Task: estimate the optB88-vdW//r2SCAN+rVV10 result for the reaction MoCl5 → MoCl4* + Cl* at a full inhibitor layer of pyrrole (bound by pyrrole → C4H4N* + ½ H2; 4.7 per nm²) on clean (110) facet of W (supercell area of 1.48 nm²) (remark: not checked against measurements; from a constrained structure, not a true saddle; the top may be a constrained point on the way into the layer).
Answer: apparent activation energy relative to the separated reactants -0.38 eV and ΔE_TS = E_TS(with inhibitor) − E_TS(without inhibitor), best site on each surface 5.61 eV